Simulation summary

compound, symmetry, functional, calculated band-gap energy [eV]
NbVTa₂O₁₀, "Amm2, #38", MS2, 2.04